self-trapped holes (a peroxide at charge +2) in amorphous In-Zn oxide (In:Zn = 2:1), on atoms within a few Å of an O site at the top of the valence band, originally bonded to Zn at 1.90 Å, Zn at 1.91 Å, Zn at 1.98 Å, Zn at 2.11 Å
functional: DD-PBE0
remark: a learned potential made the glass; not checked against measurements, and a related check on crystals missed; one site in one model
Ec − ε(0/2+): 1.56 eV
ε(0/2+) − Ev: 1.06 eV

gaseous AlCl2(OH), name: dichloro(hydroxo)aluminium
functional: binary-encounter-Bethe (BEB) theory on Hartree-Fock orbitals with an ωB97M-V threshold
remark: not checked against measurements
total electron-impact ionization cross section at the peak: 9.96 Å²
electron energy E_max at peak ionization cross section: 75 eV

amorphous MoO3 with an OH density of 4.1 nm⁻², as a model of native Mo oxide, reaction O-H* + Ru(chd)(CO)3 → O-Ru(CO)3(chd·H)* (Ru(chd)(CO)3 = tricarbonyl(1,3-cyclohexadiene)ruthenium), 1.46 nm² surface unit cell
functional: r²SCAN+rVV10
remark: one patch of a glass that a learned potential made
d(H–C) of the new bond in the product: 1.09 Å
d(Ru–O) of the new bond in the product: 2.11 Å

gas-phase reaction Te(OiPr)2 + NH3 → Te(NH2)(OiPr) + iPrOH
functional: ωB97M(2)//PBE0-D3(BJ)
remark: not checked against measurements; the barrier from the reactants' complex may be much higher
single-step enthalpy barrier at 298 K from separated reactants: 84.5 kJ/mol

CoSi2, close-packed step with a triangular microfacet (type B) between (111) terraces, fluorite structure, unreconstructed, terrace ending in a whole Si-Co-Si layer, one layer high, from the vicinal (331) surface with terraces 7.6 Å wide, second lowest-energy edge termination in PBEsol at midway chemical potentials, whose least coordinated atom is Si with 4 neighbours, with 1 more Si atom per period than the crystal and its terraces would have, for the Co atom with 6 neighbours within 2.76 Å
functional: PBEsol
outward relaxation perpendicular to the vicinal surface relative to the bulk-terminated position: 0.02 Å
average bond length change relative to bulk: 0.1 %
centroid of the occupied d-projected DOS with respect to EF: -1.91 eV

InGaZnO4 (P2/m), N on O's site next to interstitial F, with its cations ordered, in its lowest form at each charge
functional: DD-r²SCAN
remark: the pair may not be bound; its two charges lie on unlike sites or axes; not checked against measurements
ε(2-/-) − Ev: 3.25 eV
dε(-1/-2)/dP, referenced to the VBM: -2 meV/GPa
pressure coefficient of the (-1/-2) transition level relative to the conduction band, as depth below the CBM: 25 meV/GPa

free pair of neutral carbon and niobium atoms, spin-polarized (unrestricted), lowest state found
functional: scalar-relativistic r²SCAN
expectation value of S² at a separation of 0.125 Å: 0.75
expectation value of S² at a separation of 0.15 Å: 0.75
expectation value of S² at a separation of 0.2 Å: 0.75
expectation value of S² at a separation of 0.25 Å: 0.75
expectation value of S² at a separation of 0.3 Å: 3.76
expectation value of S² at a separation of 0.35 Å: 3.76

otherwise unpassivated GaN(10-10) surface, reaction CH3* + H* → CH4(g) (recombinative desorption) at two top atoms that surface each other across a trough (Ga-CH3 and N-H), surface cell area 1.32 nm²
functional: rev-vdW-DF2//r²SCAN+rVV10
remark: r2SCAN+rVV10 missed its lab check on barriers
activation energy: 1.45 eV
ΔE‡_rev (adsorbed products): 0.67 eV

adlayer of MeCp on Si-terminated ZrSi2(021) (axes c < a < b), 1.53 nm² surface supercell
functional: rev-vdW-DF2
work function at an adsorbate density of 0.7 nm⁻²: 4.51 eV
layer-averaged Bader charge of the adsorbates at a surface density of 0.7 nm⁻²: -0.63 e
work function at an adsorbate density of 1.3 nm⁻²: 4.19 eV
layer-averaged Bader charge of the adsorbates at a surface density of 1.3 nm⁻²: -0.65 e
work function at an adsorbate density of 2.0 nm⁻²: 3.85 eV
layer-averaged Bader charge of the adsorbates at a surface density of 2.0 nm⁻²: -0.64 e

hydroxylated alpha-Al2O3 (0001) carrying 5.1 × 10¹⁴ terminal and 5.1 × 10¹⁴ bridging OH per cm², band of the O-H stretch of OH bonded to Al (7 modes per cell), 1.4 nm² supercell
functional: rev-vdW-DF2
remark: not checked against measurements
infrared intensity I⊥ (per cell, field perpendicular to the surface plane): 170 km/mol

bare Si(001) slab with the (2×1) reconstruction, band of the bend of SiH bonded to three Si (2 modes per cell) at the reacting site after the step H2O(g) → OH* + H* (at the two atoms of one dimer (bare Si and bare Si)), 2.4 nm² supercell
functional: r²SCAN+rVV10
remark: the product may have lower forms
ω_harm (lowest mode of the band): 594 1/cm
ω_harm (highest mode of the band): 620 1/cm

H at the coincidence interface of Ru(0001) with bcc Ta(110), lowest-energy interstitial configuration, solute areal density 1/(0.76 nm²), 6-to-5 surface-cell match at 19.5° rotation, Ta strained 0.2% and -1.8% to fit
functional: r2SCAN
remark: not checked against measurements; an idealized interface, with no sites tried inside the Ta
segregation energy with respect to the interstitial solute in bulk Ru (negative if bound): -0.63 eV

Ru(0001), with a full layer of H in fcc hollows, C atom (in C8H25N4Ti, which has no bond to the surface; bonded to 3 H and N; one of 8 alike) of reacted Ti(NMe2)4 (turned into C8H25N4Ti (with H from the slab, with no bond to the surface)), coverage 0.99 per nm²
functional: r²SCAN+rVV10
remark: other products may be lower
length of the C–H bond: 1.09 Å
length of the C–N bond: 1.48 Å
vertical position with respect to the top non-H surface atom prior to adsorption: 3.7 Å

cubic AlAu2Ti (Fm-3m)
functional: r²SCAN + SOC
remark: not checked against measurements; the lattice has imaginary phonons at 295 K in one or more functionals
ballistic conductance per unit area across the (001) plane: 0.527 ×10¹⁵ S/m²
ballistic conductance per unit area across the (110) plane: 0.544 ×10¹⁵ S/m²
ballistic conductance per unit area across the (111) plane: 0.580 ×10¹⁵ S/m²
direction-averaged specific Sharvin conductance: 0.552 ×10¹⁵ S/m²

methyl-terminated amorphous SiO2 with residual OH (2.8 Si-CH3 and 1.4 OH per nm²), a model of SiOCH, bis(ethylcyclopentadienyl)ruthenium adsorbed on a full inhibitor layer of benzoic acid (bound by PhCOOH + OH* → C7H5O2* + H2O; 0.7 per nm²), 1.45 nm² surface unit cell
functional: transition-state theory on optB88-vdW//r²SCAN+rVV10
remark: not checked against measurements; one patch of a glass that a learned potential made; the slab may have a lower form; with estimated vibrations
kB T² d ln k_des/dT for molecular desorption at 250 °C: 1.00 eV
common logarithm of k_des in s⁻¹ for the molecularly adsorbed species leaving intact at 150 °C: 6.4
common logarithm of k_des in s⁻¹ for the molecularly adsorbed species leaving intact at 250 °C: 8.6
common logarithm of k_des in s⁻¹ for the molecularly adsorbed species leaving intact at 350 °C: 10.2

Ir(111) with its terrace covered by 3.9 O per nm², etch step *IrO2 + *O → IrO3(g) (the Ir is an adatom, and takes O from the terrace), surface unit cell of 1.02 nm²
functional: r²SCAN+rVV10
remark: its electronic state is in doubt
ΔE_ZPE for the activation barrier: -0.03 eV